BaIn2As2 (space group P21/m, no. 11) by r2SCAN+rVV10 => electron m* (∥ b) 0.11 m0, electron m* at 4° relative to the a axis 0.17 m0, effective electron mass at 4° to the ab-plane normal 2.8 m0
Zn3Ga3Al2 (space group P-1) by r2SCAN => nearest-neighbour bond length d(Zn–Ga) 2.56 Å, nearest-neighbour bond length d(Zn–Al) 2.72 Å